Calculated properties

## Ta(NtBu)(NEt2)3 adsorbed on bare Ti(0001), molecular adsorbate, areal density 0.64 nm⁻²
rev-vdW-DF2 results
remark: at best metastable, as a reacted form is lower in r2SCAN+rVV10
shortest bond from adsorbate Ta to surface Ti: 2.77 Å